Simulation summary

We ran GGA-PBEsol on HfNb3PdIn in P1 and found that its mean bond length at the Hf site for 14-fold coordination is 3.047 Å. When ordered Sn₀.₅Ge₀.₅Se₂ in C2 is calculated with GGA-PBEsol, the mass density is 4.896 g/cc, the average nearest-neighbor distance is 2.401 Å, the mean bond length at the Ge site for 4-fold coordination is 2.369 Å and the mean bond length at the Sn site for 4-fold coordination is 2.558 Å. When CaO2 in Cmcm is calculated with TM (remark: doubtful: it relaxed to a cell whose proportions differ from the given one's by over 8%), the volume per atom is 13.8 A^3/atom. We ran MACE-MPA-0 (machine-learned potential) on FePd₂Cu in P4/mmm (+1.5% uniaxial strain along [001], other dimensions held) (remark: without LO-TO splitting) and found that its highest Γ-point phonon frequency is 214 1/cm. When NbMo₂C₂ in R3̄m is calculated with r²SCAN, the mass density is 8.548 g/cc, the average nearest-neighbor distance is 2.133 Å, the a-axis lattice constant is 3.064 Å, the unit-cell parameter c is 22.13 Å and the avg. NN distance at the Mo site (3 neighbors) is 2.109 Å. When YNiB₂ in Amm2 (+1.5% uniaxial strain along [100]) is calculated with GGA-PBEsol, the lowest zone-center optical phonon frequency (negative if imaginary) is 142.8 1/cm. We ran SevenNet-0 (machine-learned potential) on LiSr₂AgO₄ in P4/mmm and found that its lowest zone-center optical phonon frequency (negative if imaginary) is 85.54 1/cm. We ran OFR2 on LaZrZn6 in P-6m2 and found that its theoretical band gap is 0.00 eV.